DFT results

Task: estimate the r2SCAN + SOC result for Ba3Sr2CaTe6 (space group C2/m, No. 12).
Answer: thermoelectric power of the undoped crystal at 900 K with density-of-states scattering -248 μV K⁻¹

Task: estimate the HSE06 + SOC result for PbSb2Te4 (space group R-3m, No. 166).
Answer: thermoelectric power of the undoped crystal at 300 K with density-of-states scattering -39 μV K⁻¹, thermoelectric power of the undoped crystal at 600 K with density-of-states scattering -58 μV K⁻¹ and thermoelectric power of the undoped crystal at 900 K with density-of-states scattering -57 μV K⁻¹